transition-state theory on r2SCAN+rVV10 gives the reaction AlMe3 → AlMe2* + Me* (dissociative adsorption) on bare anatase TiO2(101) (1.16 nm² cell) (remark: this method missed its lab check on barriers) a log10 of the rate constant of crossing the barrier in s⁻¹ (from the adsorbed state, 100 °C) of 8.7, a log10 of the rate constant of crossing the barrier in s⁻¹ (from the adsorbed state, 200 °C) of 9.7, a log10 of the rate constant of crossing the barrier in s⁻¹ (from the adsorbed state, 300 °C) of 10.3 and a log10 of the rate constant of crossing the barrier in s⁻¹ (from the adsorbed state, 400 °C) of 10.8.
binary-encounter-Bethe (BEB) theory on G0W0 levels//ωB97X-D3(BJ) gives gaseous Ta(SH)3 (name: tris(sulfanyl)tantalum) (remark: not checked against measurements; a ground state's spin is unsure) a total electron-impact ionization cross section at 8 eV of 0.142 Å², a total electron-impact ionization cross section at 10 eV of 0.750 Å², a total electron-impact ionization cross section at 12 eV of 2.08 Å², a total electron-impact ionization cross section at 15 eV of 5.04 Å², a total electron-impact ionization cross section at 20 eV of 9.60 Å² and a total electron-impact ionization cross section at 30 eV of 15.0 Å².
r2SCAN ΔSCF on r2SCAN+rVV10 geometries predicts that a surface C atom (bonded to 3 H, and to S of the adsorbate; 1.2 Å below the adsorbate-free surface's top heavy atom) beside reacted atomic S (turned into CH3S (with CH3 from the slab, on Si)) on α-cristobalite SiO2(101) with 2.4 OSiMe3 and 2.4 OH per nm² (coverage 0.61 per nm²) (remark: its lab check passed, but had no case like this; one of several forms of this termination; other products may be lower) has a core-level C 1s binding energy (from the vacuum level of the adsorbate-free surface, calibrated to one measured line) of 289.93 eV.
HSE06 on r2SCAN geometries gives Si substituting for Al at the As core of a 30° Shockley partial in AlAs [F$\bar{4}$3m] (Burgers vector 1/6⟨112⟩, line along ⟨110⟩, glide plane (111), core structure: glide set, with its core atoms paired along the line, one defect per 16.1 Å of line) (remark: not checked against measurements; includes the potential of a charged line, which depends on the cell) a transition level above the bulk valence band (+1/-1, at the core) of 1.04 eV.